Computed values

| Formula | Space group | Method | Remark | Mixing energy relative to Pt₂PdAu and Ni₂PdAu in the Pmm2 structure [meV atom⁻¹] |
|---|---|---|---|---|
| AuNiPdPt | Cm, No. 8 | DFT-PBE | doubtful | -22.69 |